Computed values

## TiNbO4 (P-1)
r2SCAN+U results
elastic constant C11: 279 GPa
elastic constant C12: 159 GPa
elastic constant C13: 162 GPa
elastic constant C22: 311 GPa
elastic constant C23: 128 GPa
elastic constant C33: 290 GPa

## monoclinic KLaS4Si (P2_1, No. 4)
r2SCAN+rVV10 results
elastic constant C46: -1.2 GPa

## monoclinic AuIrLa2 (P2_1/m, No. 11)
r²SCAN results
elastic constant C11: 86.5 GPa
elastic constant C12: 63.3 GPa
elastic constant C13: 51.9 GPa
elastic constant C22: 117 GPa
elastic constant C23: 76.6 GPa
elastic constant C33: 101 GPa

## C16H12Mn3N2O16 (P-1)
r2SCAN+rVV10 results
elastic constant C44: 35.1 GPa
elastic constant C55: 7.4 GPa
elastic constant C66: 12.2 GPa
elastic constant C14: 2.9 GPa
elastic constant C15: -2.0 GPa
elastic constant C16: 0.8 GPa

## tetragonal SSb2Sc2Sr2 (I4/mmm, No. 139)
r2SCAN+rVV10 results
elastic constant C11: 125 GPa
elastic constant C12: 28.2 GPa
elastic constant C13: 20.0 GPa
elastic constant C33: 103 GPa
elastic constant C44: 19.9 GPa
elastic constant C66: 17.5 GPa

## monoclinic Se3Ta2 (C2/m, No. 12)
r²SCAN results
elastic constant C46: -33.8 GPa

## orthorhombic As3Pd3Sr2 (Immm, No. 71)
r²SCAN results
elastic constant C11: 147 GPa
elastic constant C12: 43.3 GPa
elastic constant C13: 78.1 GPa
elastic constant C22: 119 GPa
elastic constant C23: 56.2 GPa
elastic constant C33: 148 GPa

## monoclinic C8H18Si2 (P2_1/c, No. 14)
r2SCAN+rVV10 results
elastic constant C46: -2.2 GPa

## triclinic CaGeO5Zr (P-1, No. 2)
r²SCAN results
elastic constant C44: 68.0 GPa
elastic constant C55: 63.9 GPa
elastic constant C66: 62.7 GPa
elastic constant C14: -2.6 GPa
elastic constant C15: 29.6 GPa
elastic constant C16: -34.6 GPa

## orthorhombic Co3S2Se2V (Cmm2, No. 35)
r²SCAN results
elastic constant C11: 65.1 GPa
elastic constant C12: 29.8 GPa
elastic constant C13: 13.0 GPa
elastic constant C22: 95.0 GPa
elastic constant C23: 22.6 GPa
elastic constant C33: 87.6 GPa

## triclinic O24P6V4Zn (P-1, No. 2)
r2SCAN+U results
elastic constant C44: 73.4 GPa
elastic constant C55: 55.7 GPa
elastic constant C66: 51.7 GPa
elastic constant C14: -9.8 GPa
elastic constant C15: 3.5 GPa
elastic constant C16: 0.0 GPa

## monoclinic LaO12Sc4Y3 (Pm, No. 6)
r²SCAN results
elastic constant C46: -3.5 GPa

## orthorhombic CuGd2RbSe4 (Cmcm, No. 63)
r2SCAN+rVV10 results
elastic constant C11: 101 GPa
elastic constant C12: 34.1 GPa
elastic constant C13: 24.6 GPa
elastic constant C22: 73.0 GPa
elastic constant C23: 37.1 GPa
elastic constant C33: 89.7 GPa

## CdGa4Sb4S (R3m)
r2SCAN+rVV10 results
elastic constant C11: 105 GPa
elastic constant C12: 34.5 GPa
elastic constant C13: 29.1 GPa
elastic constant C33: 112 GPa
elastic constant C44: 25.8 GPa
elastic constant C14: -8.8 GPa

## FePt3Cu2 (Cmmm)
r²SCAN results
elastic constant C44: 107 GPa
elastic constant C55: 108 GPa
elastic constant C66: 108 GPa

## orthorhombic Ag5La6Sc (Cmmm, No. 65)
r²SCAN results
elastic constant C44: 16.8 GPa
elastic constant C55: 22.6 GPa
elastic constant C66: 11.9 GPa

## orthorhombic Ag2S4SrV (I222, No. 23)
r²SCAN results
elastic constant C11: 89.8 GPa
elastic constant C12: 47.6 GPa
elastic constant C13: 38.9 GPa
elastic constant C22: 70.4 GPa
elastic constant C23: 33.3 GPa
elastic constant C33: 62.0 GPa

## orthorhombic TaTe3 (Cmcm, No. 63)
r2SCAN+rVV10 results
elastic constant C11: 114 GPa
elastic constant C12: 9.8 GPa
elastic constant C13: 25.4 GPa
elastic constant C22: 51.6 GPa
elastic constant C23: 19.3 GPa
elastic constant C33: 142 GPa

## orthorhombic HfN2Ta (Pbcm, No. 57)
r²SCAN results
elastic constant C44: 152 GPa
elastic constant C55: 145 GPa
elastic constant C66: 213 GPa

## hexagonal AlLaY (P-6m2, No. 187)
r²SCAN results
elastic constant C11: 90.3 GPa
elastic constant C12: 41.5 GPa
elastic constant C13: 22.3 GPa
elastic constant C33: 75.2 GPa
elastic constant C44: 33.5 GPa

## cubic AlV15 (Pm-3m, No. 221)
r²SCAN results
elastic constant C11: 258 GPa
elastic constant C12: 104 GPa
elastic constant C44: 40.2 GPa

## orthorhombic Co5Ir3 (Cmmm, No. 65)
r²SCAN results
elastic constant C44: 157 GPa
elastic constant C55: 150 GPa
elastic constant C66: 147 GPa

## monoclinic Ba2NP2Ru2 (C2/m, No. 12)
r²SCAN results
elastic constant C44: 51.2 GPa
elastic constant C55: 41.9 GPa
elastic constant C66: 49.6 GPa
elastic constant C15: -5.3 GPa
elastic constant C25: 12.9 GPa
elastic constant C35: -6.2 GPa

## monoclinic Sb7Sn (Pm, No. 6)
r2SCAN+rVV10 results
elastic constant C46: 5.6 GPa

## orthorhombic AlGd (Pbcm, No. 57)
r²SCAN results
elastic constant C44: 37.7 GPa
elastic constant C55: 36.3 GPa
elastic constant C66: 44.5 GPa

## monoclinic GaSe5Y5 (C2/m, No. 12)
r2SCAN+rVV10 results
elastic constant C11: 114 GPa
elastic constant C12: 21.3 GPa
elastic constant C13: 36.2 GPa
elastic constant C22: 170 GPa
elastic constant C23: 20.9 GPa
elastic constant C33: 123 GPa

## NiZn6 (Cmcm)
r²SCAN results
elastic constant C44: 66.3 GPa
elastic constant C55: 32.1 GPa
elastic constant C66: 55.2 GPa

## tetragonal SSr3Te2 (I4/mmm, No. 139)
r2SCAN+rVV10 results
elastic constant C11: 71.9 GPa
elastic constant C12: 34.3 GPa
elastic constant C13: 12.5 GPa
elastic constant C33: 97.9 GPa
elastic constant C44: 18.8 GPa
elastic constant C66: 41.7 GPa

## monoclinic GeP2Sr2 (P2_1/c, No. 14)
r2SCAN+rVV10 results
elastic constant C44: 29.2 GPa
elastic constant C55: 28.3 GPa
elastic constant C66: 34.8 GPa
elastic constant C15: 6.9 GPa
elastic constant C25: -11.2 GPa
elastic constant C35: 10.5 GPa

## triclinic CrMgO6Y2 (P-1, No. 2)
r2SCAN+U results
elastic constant C45: 7.1 GPa
elastic constant C46: -6.2 GPa
elastic constant C56: 2.3 GPa

## cubic O3SrTa
r²SCAN results
elastic constant C11: 407 GPa
elastic constant C12: 97.6 GPa
elastic constant C44: 59.6 GPa

## monoclinic dicalcium silicate (P2_1/m, No. 11)
r²SCAN results
elastic constant C46: -6.2 GPa